{"formula": "alpha-pentatantalum trisilicide", "sg": "I4/mcm", "xc": "DFT (r2SCAN)", "resistivity times mean free path [10⁻¹⁶ Ω m²]": 17.7, "resistivity times mean free path, along the best axis [10⁻¹⁶ Ω m²]": 16.9, "resistivity times mean free path, along the worst axis [10⁻¹⁶ Ω m²]": 18.1, "spin polarisation of the current, negative for the minority spin [%]": 0.00}
{"formula": "intermetallic Ti4Zn3Al", "sg": "Pmmm", "xc": "DFT (r2SCAN)", "resistivity times mean free path [10⁻¹⁶ Ω m²]": 14.5, "resistivity times mean free path, along the best axis [10⁻¹⁶ Ω m²]": 11.3, "resistivity times mean free path, along the worst axis [10⁻¹⁶ Ω m²]": 22.0, "spin polarisation of the current, negative for the minority spin [%]": 0.00}
{"formula": "barium zinc germanide (BaZnGe)", "sg": "P63/mmc", "xc": "DFT (r2SCAN)", "resistivity times mean free path [10⁻¹⁶ Ω m²]": 71.4, "resistivity times mean free path, along the best axis [10⁻¹⁶ Ω m²]": 55.6, "resistivity times mean free path, along the worst axis [10⁻¹⁶ Ω m²]": 164.6, "spin polarisation of the current, negative for the minority spin [%]": 0.00}